* bare TiN(100), reaction [C4H9S]* + AlH3(NMe3) → H* + [C4H9S]AlH2(NMe3) (AlH3(NMe3) = trihydrido(trimethylamine)aluminium) at a full inhibitor layer of butanethiol (bound by BuSH → C4H9S* + ½ H2; 5.6 per nm²), 1.78 nm² cell, gas at 10 Pa: transition-state theory on rev-vdW-DF2//r2SCAN+rVV10 (remark: not checked against measurements; a higher saddle may lie on the way; from a constrained structure, not a true saddle; other bonds change too; the reference layer relaxed to a lower form; the top is only an upper limit; the top may be a constrained point on the way into the layer; with estimated vibrations) log10 of the rate constant of the reverse reaction in s⁻¹ at 250 °C 5.6
* W(110)-(2×1)-O (0.5 ML, threefold hollow sites), reaction C3H9Si* → CH3* + C2H6Si* at a full inhibitor layer of (dimethylamino)trimethylsilane (bound by SiMe3(NMe2) → SiC3H9* + C2H6N*; 1.2 per nm²), 1.70 nm² supercell: transition-state theory on rev-vdW-DF2//r2SCAN+rVV10 (remark: r2SCAN+rVV10 missed its lab check on layers' densities and losses; the products may lie far above their lowest places; with estimated vibrations) log10 of the rate constant of the reverse reaction in s⁻¹ at 250 °C 1.8
* clean Cu(100), reaction Ru(EtCp)2 → C14H17Ru* + H* (by C-H scission; Ru(EtCp)2 = bis(ethylcyclopentadienyl)ruthenium) at a full inhibitor layer of aniline (bound by aniline → C6H6N* + ½ H2; 3.9 per nm²), in-plane cell area 1.01 nm², pressure of the gas 10 Pa: transition-state theory on r2SCAN+rVV10 (remark: not checked against measurements; with estimated vibrations) log10 of the rate constant of the reverse reaction in s⁻¹ at 250 °C 8.4, log10 of the reactive sticking coefficient at 250 °C -23.2